formula & symmetry & system & method & remark & result \\
\hline
CaAg2Zn9 & C2/m, #12 & point defect v(Zn)^{×} (site 2 of 3), 36-atom cell, from the pure elements & PET-OMat-S (machine-learned potential) & - & formation enthalpy 0.50 eV \\
V3Co7 & C2/m & Ta substituting for V (next to 12 Co), 1 in 9 & LDA & - & near-Fermi-level density of states (DOS, window half-width ≈ 0.4 eV) 1.012 states/eV per atom \\
lead metasilicate (PbSiO3) & P2/c, #13 & point defect O(i)^{×}, 60-atom cell, from the pure elements & PBEsol & - & formation enthalpy 1.41 eV \\
actinium oxybromide (AcOBr) & P4/nmm, #129 & - & HSE06 & - & computed bandgap energy 5.50 eV \\
Ba4MgIn & P4/mmm, #123 & (110) facet, 6.0 Å film & r2SCAN & - & E_surf 0.38 J/m^2 \\
Cs2TlAs & P2_1/m, #11 & (010) facet, 9.9 Å film & HSE06 & - & computed direct band gap 0.984 eV \\
TaTi2Sn2Se10 & C2/m, #12 & free-standing 2D crystal, 1 layer & r2SCAN+D3(BJ)-ATM & doubtful: the cells may differ in a second way, such as a distortion that only some of them made, so their differences needn't come from the stated change & near-Fermi-level density of states (DOS, window half-width ≈ 0.2 eV) 0.316 states/eV per atom \\
A15 Ti3Ir & Pm-3n, #223 & point defect Sc(Ti), 1 in 24 & PBEsol & doubtful: the average over energy may be far from the value at the Fermi level itself, and can even change the other way & near-Fermi-level density of states (DOS, window half-width ≈ 0.4 eV) 1.330 states/eV per atom \\
hafnium triselenide (HfSe3) & - & point defect v(Se)^{×} (4-fold site) in a sheet, 32-atom cell & PBEsol & doubtful & work function 5.56 eV \\
CaMg6Y2 & P-31m, #162 & point defect v(Mg)^{×}, 54-atom cell, from the pure elements & r2SCAN & - & formation enthalpy 1.35 eV \\
IrRhCoAl3 & P4mm & (110) surface, 4.2 Å film & HSEsol & doubtful & near-Fermi-level density of states (DOS, window half-width ≈ 0.2 eV) 0.385 states/eV per atom \\
Y2IrNi & P2_1/m, #11 & (010) facet, 6.1 Å film & r2SCAN+rVV10 & - & near-Fermi-level density of states (DOS, window half-width ≈ 0.2 eV) 0.728 states/eV per atom \\
Ga9Al6P3As10Te2 & P1, #1 & close pair & r2SCAN & - & unit-cell parameter a 6.990 Å; b-axis lattice constant 9.882 Å; cell parameter along the c axis 10.73 Å \\
Ti3Co2Cu3 & P-62m, #189 & - & HSE06 & - & near-Fermi-level density of states (DOS, window half-width ≈ 0.2 eV) 0.327 states/eV per atom \\
Co3Ni4Cu & P4mm, #99 & - & r2SCAN & - & bulk modulus 208 GPa \\
La2PdCu & Amm2, #38 & - & vdW-DF2 & doubtful: it includes the strain energy of another functional's geometry & E_form -0.59 eV atom⁻¹ \\